Simulation summary

crystal, symmetry, system, theory, remark, result
wet chemical oxidation of the Ge-Si bond in SiGe (cluster model GeH2(SiH3)-SiH3) by HO2⁻ in water, -, "1 further explicit water, etchant at 1 mol/L, an alternative to the lowest path found, multistep oxidation", r2SCAN-D4/SMD//B3LYP-D4, "this method missed its lab check; rough, as a constrained structure stands in for a saddle; with so few waters the separated reactants lie too high, so the etchant seems too reactive; ωB97M-V's barriers for Ge and SiGe are far above those from measured etch rates", "free energy of activation ΔG_act (25 °C, max. rise from reactants or any prior minimum) 28.6 kJ/mol"
amorphous TiO2 with 4.1 OH/nm², -, "tetraisopropoxohafnium adsorbed, 1.46 nm² supercell, gas pressure 10 Pa", transition-state theory on optB88-vdW//r2SCAN+rVV10, not checked against measurements; one patch of a glass that a learned potential made, "base-10 logarithm of the equilibrium fractional coverage of the intact adsorbate at 250 °C, without reactions 0.0"
MoO2I2_ads + Si(CH3)3_ads → MoO2I_ads + SiI(CH3)3_ads over Mo(110), -, -, optB88-vdW//rev-vdW-DF2, this method puts whole depositions too far uphill; a bond is so stretched that an adsorbate may be little more than its pieces, reaction energy with each species adsorbed separately 1.30 eV
Si–O bond cleavage in Si(OSiH3)3-OH (a cluster model of SiO2) by H3PO4 in aqueous solution, -, "associative alternative to the lowest reaction path identified, at 1 M etchant with 3 more explicit waters", ωB97M-V/SMD//B3LYP-D4, this method missed its lab check, "free energy of activation ΔG_act (25 °C, max. rise from reactants or any prior minimum) 76.2 kJ/mol"
MoSi2, I4/mmm, "random substitution of silicon by phosphorus, 18% of Si sites, equivalent to 12.2 per 100 total lattice sites", DFT-PBEsol, -, ρ_calc 6.41 g cm⁻³; relative volume difference from the pristine crystal with the same number of sites (uncertain by 0.5 percentage points or more) -0.3 %
"polar orthorhombic (Pca21) Hf0.5Zr0.5O2 with Gd on 12.5% of the cation sites, Ge on 6.25% of the cation sites and compensating vacancies on 3.12% of the O sites", -, "stress-free, one quasi-random Hf13Zr13Gd4Ge2O62 cell", DFT (LDA), not checked against measurements, "B_VRH 203 GPa; Hill average of the shear modulus, μH 79 GPa"
3-atom Pt cluster on the Cu(111) surface, -, lowest-energy structure lying parallel to the surface, r2SCAN+rVV10, -, "closest Pt···Pt contact within the cluster 2.54 Å; minimum distance to surface Cu atoms 2.41 Å; cluster net charge from Bader analysis -1.14 e; ms of the cluster (Hirshfeld, net) 0.0 μB; adhesion energy relative to the free cluster frozen in its supported geometry (positive = bound) 9.76 eV"
"trifluoroacetylacetone (enol) adsorbed on Si0.5Ge0.5(100)-(2×1), with one H on each dimer atom", -, "adsorbed as the whole molecule, 0.82 per square nanometre", r2SCAN+rVV10, "not checked against measurements; one random arrangement of the alloy; at best metastable, as a reacted form is lower in r2SCAN+rVV10", Ead (negative values indicate attraction to the surface) -0.40 eV
HfO2 on (001) silicon, -, O atom (bonded to 3 Hf at 2.09 to 2.12 Å; 3.2 Å from the defect's centre; 2.4 Å into the amorphous HfO2 from the interface) at a Si dangling bond (backed by three Si) with added Cl (charge 0; 0.3 Å into the amorphous HfO2 from the interface) in a stack, HSE06 ΔSCF, atoms' shifts narrowly missed their lab check; one small model of the interface, O 1s core-level shift with respect to the mean binding energy in the interior of a-HfO2 without the defect -0.15 eV
P42/nmc ZrO2 with 12.5 cation% Si layered plane by plane into adjacent cation planes normal to the polar phase's c-axis, -, Zr28Si4O64 cell at its equilibrium lattice parameters, DFT-r2SCAN, the same calculation in r2SCAN+rVV10 missed its lab check; the monoclinic phase is strongly distorted, "energy difference from the monoclinic phase, E − E_monoclinic -76.6 meV per formula unit"
CH3NCH2CHN(CH3)CH3(a) → CH3NCH2CHN(CH2)CH3(a) + H(a) on NiSi(111)-Ni/Si, -, -, harmonic transition-state theory on RPBE//rev-vdW-DF2, -, "log₁₀ of the forward rate constant kf (s⁻¹) at 200 °C 5.0; log₁₀ of the forward rate constant kf (s⁻¹) at 300 °C 6.6; log₁₀ of the forward rate constant kf (s⁻¹) at 400 °C 7.7; log10 of the reverse rate constant in s⁻¹ at 300 °C, per site at unit coverages 3.8"
am-InGaZnO4, -, "Ga atom (bonded to 5 O; 3.77 Å from the defect) at an O vacancy holding one H (charge +1; as H on metal; the missing O was bonded to 1 In and 3 Zn; nearest metals Zn at 1.9 Å, Zn at 2.0 Å, In at 2.0 Å, Zn at 2.8 Å and Zn at 3.3 Å)", DFT-r2SCAN, such values missed their lab check; a learned potential made the glass; includes a lasting rearrangement of the glass, ⁷¹Ga quadrupolar coupling constant C_Q -3.3 MHz; quadrupolar asymmetry parameter ηQ 0.46
product complex of the gas-phase ligand exchange Pt(acac)2 + Zn(C2H5)2 → Pt(C2H5)(acac) + Zn(C2H5)(acac), -, singlet; acac: acetylacetonate, PBE0-D3(BJ)//ωB97X-D3(BJ), not checked against measurements, "H_rel (298 K, separated reactants as zero) -117.4 kJ/mol"
"silanol-terminated SiO2 (α-cristobalite, (101) face) with 4.9 single ≡Si–OH sites per nm²", -, "Si atom (in a molecule with no bond to the surface; bonded to 3 O and C) of intact adsorbed (3-aminopropyl)triethoxysilane, adsorption density 0.61 nm⁻²", HSE06 ΔSCF on r2SCAN+rVV10 geometries, not checked against measurements, core-level Si 2p3/2 binding-energy shift (relative to Si bonded to 3 O and C in gaseous APTES) 0.38 eV
amorphous oxide with a metal composition of In:Ga:Zn = 3:1:2, -, "96 O atoms, quenched, defect-free, sample ID 7", DFT-r2SCAN, not checked against measurements; a learned potential made the glass, "mean initial-state ΔEB(O 1s) for the 4 sites with 2 In + 1 Ga coordination (zero at the mean of all O sites) -0.08 eV; mean initial-state ΔEB(O 1s) for the 3 sites with 2 In + 2 Ga coordination (zero at the mean of all O sites) 0.33 eV; average initial-state O 1s binding energy shift of the 11 atoms coordinated by 2 In, 1 Ga and 1 Zn relative to the overall O average 0.10 eV; mean initial-state ΔEB(O 1s) for the 6 sites with 2 In + 1 Zn coordination (zero at the mean of all O sites) -0.23 eV; mean initial-state ΔEB(O 1s) for the 9 sites with 2 In + 2 Zn coordination (zero at the mean of all O sites) 0.08 eV; O 1s XPS binding energy shift from the all-O average (initial-state approximation, mean of the 3 sites coordinated to 3 In) -0.41 eV"
Si, -, "zinc–carbon defect pair (ZnSi–CSi), Cs configuration, almost trigonal C3v, q = -1", PBEsol at r2SCAN's lattice, -, average distance between the defect C and its 3 neighbouring Si atoms in a supercell of 64 lattice sites sampled at a single k-point 1.950 Å